r²SCAN-D4//ωB97X-D3(BJ) run on gas-phase DEA reaction CClBr + e⁻ → CBr⁻ + Cl (remark: not checked against measurements) finished: thermochemical threshold energy at 0 K = 1.80 eV
ωB97M-V//ωB97X-D3(BJ) run on the gas-phase dissociative ionization e⁻ + Ta(CF3)Cl4 → TaCl4⁺ + CF3 + 2 e⁻ (remark: not checked against measurements) finished: thermochemical threshold energy at 0 K = 9.37 eV
r²SCAN-D4//ωB97X-D3(BJ) run on gas-phase dissociative ionization e⁻ + SnH2Me2 → SnHMe2 + H⁺ + 2 e⁻ (remark: not checked against measurements) finished: thermochemical threshold energy at 0 K = 16.72 eV
PBE0-D3(BJ)//ωB97X-D3(BJ) run on the gas-phase dissociative ionization e⁻ + SnEtCl3 → SnCl3 + C2H5⁺ + 2 e⁻ (remark: not checked against measurements) finished: thermochemical threshold energy at 0 K = 10.82 eV
B2GP-PLYP-D3(BJ)//ωB97X-D3(BJ) run on the gas-phase ion-pair formation e⁻ + InMe(iBu) → In(iBu)⁺ + CH3⁻ + e⁻ (remark: not checked against measurements) finished: thermochemical threshold energy at 0 K = 7.84 eV
r²SCAN-D4//ωB97X-D3(BJ) run on ionizing electron–PH(SiH3) collision producing PH + SiH3⁺ + 2e in the gas phase (remark: not checked against measurements) finished: thermochemical threshold energy at 0 K = 11.08 eV
r²SCAN-D4//ωB97X-D3(BJ) run on electron-impact ion-pair formation from gas-phase SiFI giving SiF⁺ and I⁻ (remark: not checked against measurements) finished: thermochemical threshold energy at 0 K = 7.70 eV
PBE0-D3(BJ)//ωB97X-D3(BJ) run on gas-phase dissociative ionization e⁻ + RuMe → Ru + CH3⁺ + 2 e⁻ (remark: not checked against measurements; an atom's spin-orbit lowering may be too small) finished: thermochemical threshold energy at 0 K = 12.22 eV
ωB97M-V//ωB97X-D3(BJ) run on gas-phase dissociative electron attachment e⁻ + ZnH(OtBu) → ZnH⁻ + OtBu (remark: not checked against measurements) finished: thermochemical threshold energy at 0 K = 2.98 eV
B2GP-PLYP-D3(BJ)//ωB97X-D3(BJ) run on the gas-phase ion-pair formation e⁻ + GaBr3(thf) → GaBr3⁻ + THF⁺ + e⁻, thf: tetrahydrofuran (remark: not checked against measurements) finished: thermochemical threshold energy at 0 K = 8.57 eV
B2GP-PLYP-D3(BJ)//ωB97X-D3(BJ) run on electron-impact ion-pair formation from gas-phase CHFI giving CHI⁺ and F⁻ (remark: not checked against measurements) finished: thermochemical threshold energy at 0 K = 9.95 eV
B2GP-PLYP-D3(BJ)//ωB97X-D3(BJ) run on gas-phase reaction e + POCl3 → POCl2 + Cl⁺ + 2e (remark: not checked against measurements) finished: thermochemical threshold energy at 0 K = 16.48 eV
PBE0-D3(BJ)//ωB97X-D3(BJ) run on gas-phase DEA reaction BrNO + e⁻ → NO⁻ + Br (remark: not checked against measurements) finished: thermochemical threshold energy at 0 K = 1.04 eV
ωB97M-V//ωB97X-D3(BJ) run on dissociative ionization of gas-phase AgCl(C2H4) by electron impact to give Ag(C2H4)⁺ + Cl + 2e⁻ (remark: not checked against measurements) finished: thermochemical threshold energy at 0 K = 10.16 eV
B2GP-PLYP-D3(BJ)//ωB97X-D3(BJ) run on gas-phase ion-pair formation e⁻ + SiHMe(OEt)2 → SiH(OEt)2⁺ + CH3⁻ + e⁻ (remark: not checked against measurements) finished: thermochemical threshold energy at 0 K = 10.08 eV
B2GP-PLYP-D3(BJ)//ωB97X-D3(BJ) run on gas-phase reaction e + HfCl2Br2 → HfClBr2 + Cl⁺ + 2e (remark: not checked against measurements) finished: thermochemical threshold energy at 0 K = 18.15 eV
r²SCAN-D4//ωB97X-D3(BJ) run on gas-phase dissociative ionization e⁻ + ScHEt2 → ScEt2 + H⁺ + 2 e⁻ (remark: not checked against measurements) finished: thermochemical threshold energy at 0 K = 16.81 eV
CCSD(T)//ωB97X-D3(BJ) run on electron-impact ion-pair formation from gas-phase SbH2Br giving SbH2⁺ and Br⁻ (remark: not checked against measurements) finished: thermochemical threshold energy at 0 K = 7.97 eV
r²SCAN-D4//ωB97X-D3(BJ) run on gas-phase reaction e + ICN → CI + N⁺ + 2e, parent molecule: cyanogen iodide finished: thermochemical threshold energy at 0 K = 22.82 eV
CCSD(T)//ωB97X-D3(BJ) run on gas-phase DEA reaction InFI2 + e⁻ → InFI⁻ + I (remark: not checked against measurements) finished: thermochemical threshold energy at 0 K = -0.73 eV
PBE0-D3(BJ)//ωB97X-D3(BJ) run on the gas-phase dissociative ionization e⁻ + GaMeF → GaF⁺ + CH3 + 2 e⁻ (remark: not checked against measurements) finished: thermochemical threshold energy at 0 K = 11.27 eV
r²SCAN-D4//ωB97X-D3(BJ) run on gas-phase reaction e + WOF2 → WF2 + O⁺ + 2e (remark: not checked against measurements; a ground state's spin is unsure) finished: thermochemical threshold energy at 0 K = 21.61 eV
r²SCAN-D4//ωB97X-D3(BJ) run on gas-phase DEA channel GaH(OH)2 + e⁻ → GaH(OH) + OH⁻ (remark: not checked against measurements) finished: thermochemical threshold energy at 0 K = 2.69 eV
ωB97M-V//ωB97X-D3(BJ) run on YCl3⁻ + CO⁺ ion-pair channel of gas-phase YCl3(CO) under electron impact (remark: not checked against measurements) finished: thermochemical threshold energy at 0 K = 13.35 eV
B2GP-PLYP-D3(BJ)//ωB97X-D3(BJ) run on gas-phase dissociative ionization e⁻ + GaCl2(SMe) → GaCl2⁺ + SMe + 2 e⁻ (remark: not checked against measurements) finished: thermochemical threshold energy at 0 K = 11.39 eV
ωB97M-V//ωB97X-D3(BJ) run on gas-phase reaction e + RuCl2 → RuCl + Cl⁺ + 2e (remark: not checked against measurements) finished: thermochemical threshold energy at 0 K = 16.80 eV
CCSD(T)//ωB97X-D3(BJ) run on dissociative electron attachment to gas-phase CF3CF=CHF forming CF3CFCF⁻ + H, parent molecule: (Z)-1,2,3,3,3-pentafluoropropene (remark: not checked against measurements) finished: thermochemical threshold energy at 0 K = 2.18 eV
ωB97M-V//ωB97X-D3(BJ) run on gas-phase dissociative ionization e⁻ + Fe(dmbd) → Fe⁺ + dmbd + 2 e⁻, dmbd: 2,3-dimethylbutadiene (remark: not checked against measurements; a ground state's spin is unsure) finished: thermochemical threshold energy at 0 K = 8.73 eV
ωB97M-V//ωB97X-D3(BJ) run on gas-phase dissociative electron attachment e⁻ + AlMe2(nBu) → AlMe(nBu)⁻ + CH3 (remark: not checked against measurements) finished: thermochemical threshold energy at 0 K = 2.66 eV
CCSD(T)//ωB97X-D3(BJ) run on the gas-phase dissociative electron attachment e⁻ + BH2(OtBu) → BH2 + OtBu⁻ (remark: not checked against measurements) finished: thermochemical threshold energy at 0 K = 4.17 eV
ωB97M-V//ωB97X-D3(BJ) run on dissociative electron attachment to gas-phase SnFCl yielding Cl⁻ and SnF (remark: not checked against measurements) finished: thermochemical threshold energy at 0 K = 0.44 eV
CCSD(T)//ωB97X-D3(BJ) run on S⁻ formation from gas-phase ZrS by electron attachment with loss of atomic Zr (remark: not checked against measurements; some of this molecule's thresholds have a large triples correction; a ground state's spin is unsure; an atom's spin-orbit lowering may be too small) finished: thermochemical threshold energy at 0 K = 3.53 eV